First-principles data

Mn1 Zn3 in Pm-3m by SevenNet-0 (machine-learned potential) (remark: not the ground state) -> aggregate compressional wave velocity VP 3.592 km/s, transverse elastic wave velocity in the polycrystal 1.579 km/s, θD from the mean sound velocity 221.2 K
Te1 Zn1 in F-43m by SevenNet-0 (machine-learned potential) -> aggregate compressional wave velocity VP 3.428 km/s, transverse elastic wave velocity in the polycrystal 1.702 km/s, θD from the mean sound velocity 183.9 K; vs measured: longitudinal speed of sound = 3.8 km/s (298 K), Debye temperature = 223 K